DFT results

Q: What does RPBE//rev-vdW-DF2 give for Ni(CH2CHCH2)2 adsorbed on Ni/Si-terminated NiSi(111) precovered with 1.7 CH2CHCH2 per nm² (1.16 nm² cell) (remark: the same calculation in rev-vdW-DF2 missed its lab check on clean surfaces; the layer rearranges into a higher form than its reference, and a lower one may exist)?
A: The surface binding energy of the adsorbate, Eb (negative if bound) is -0.39 eV.

Task: estimate the r2SCAN+rVV10 result for the reaction AsH3(g) → AsH2* + H* (dissociative adsorption; AsH2 goes to the Al rest atom and H to the Al adatom) at an adatom and the nearest rest atom (bare Al and bare Al) on clean AlN(0001)-2×2 with Al adatoms (1.00 nm² cell).
Answer: vibrational zero-point contribution to the energy barrier from the adsorbed state -0.11 eV, zero-point vibrational energy (ZPVE) correction to the transition state energy with respect to the isolated reactants -0.03 eV and zero-point energy correction to the adsorption energy before reaction 0.08 eV

Task: estimate the RPBE//rev-vdW-DF2 result for the reaction 5 Ti(N(CH3)2)2Cl2(g) + 19 SiH2Cl2(g) → Ti5Si3(s) + 16 SiHCl3(g) + 10 CH3NCH2(g) + 16 H2(g) (remark: this method missed its lab check, putting depositions too far uphill).
Answer: electronic energy change of the reaction, ΔE 14.76 eV, free energy of reaction, ΔGr, at 200 °C and a partial pressure of 1 bar for each gas 2.72 eV, free energy of reaction, ΔGr, at 300 °C and a partial pressure of 1 bar for each gas 0.67 eV and free energy of reaction, ΔGr, at 400 °C and a partial pressure of 1 bar for each gas -1.41 eV

Q: What does HSE06 on r2SCAN geometries give for an O atom (bonded to 4 In; 3.22 Å from the defect) at interstitial H (charge -1; as a hydroxyl; nearest metals Zn at 2.4 Å, Zn at 2.4 Å, Zn at 2.5 Å, In at 2.5 Å and In at 3.1 Å) in indium zinc oxide (amorphous, 5 In per 1 Zn) (remark: such values missed their lab check; a learned potential made the glass; metals trap two of the electrons, and in HSE06 such forms are almost never as stable as charge +1; includes a lasting rearrangement of the glass)?
A: The oxygen-17 quadrupolar coupling C_Q is 1.46 MHz.

Q: What does rev-vdW-DF2 give for the band of the rock of NH2 bonded to Si (the 2nd highest in wavenumber of 3 such; one mode per cell) at the reacting site after the step N-H* + Hf(NEtMe)4 → N-Hf(NEtMe)3* + HNEtMe on (0001)-oriented β-Si3N4 with 6.0 NH2 and 6.0 NH surface species per nm² (slab model with a cell area of 1.5 nm²) (remark: not checked against measurements; the product may have lower forms)?
A: The absolute IR intensity A per cell (E-field perpendicular to the surface) is 8.4 km/mol.

Q: What does dielectric-dependent r2SCAN hybrid on r2SCAN geometries give for As-site C in the core of the 90° As-core Shockley partial in BAs (No. 216) (Burgers vector 1/6⟨112⟩, line along ⟨110⟩, glide plane (111), core structure: glide set, with the double-period reconstruction, one defect per 13.5 Å of line) (remark: the same calculation in r2SCAN missed its lab check in Si; includes the potential of a charged line, which depends on the cell)?
A: The defect–dislocation binding energy for q = -1, positive for attraction is 1.30 eV.

Q: What does r2SCAN+rVV10 give for CuScP2Se6 (monolayer, CuInP2S6-type) (antipolar form, alternate rows of cells reversed, at the polar phase's lattice) (remark: not checked against measurements)?
A: The total energy referenced to the polar configuration is -63.2 meV per 10-atom cell.

Q: What does ωB97M-V/SMD//B3LYP-D4 give for Ge–O bond cleavage in Ge(OH)3-OSiH3 (a cluster model of SiGe oxide) by aqueous HF2⁻ (1 M etchant, 2 more waters treated explicitly, associative channel) (remark: this method missed its lab check; the change with temperature is unreliable)?
A: The ΔG‡ at 80 °C (maximum rise in G from the reactants or any prior minimum) is 45.6 kJ/mol and the log10(k_Eyring/s⁻¹) per bond at 80 °C with 1 mol/L etchant is 6.1.